A sheet of Mo2S3Se (space group C2/m) (1 layer) was studied in PBE+D3(BJ) (remark: doubtful), where its electron affinity equals 4.27 eV.

Within rev-vdW-DF2, the (11-20) surface of Ga3AlN4 (space group P3m1) (4.7 Å film) is found to have an electron affinity of 4.36 eV.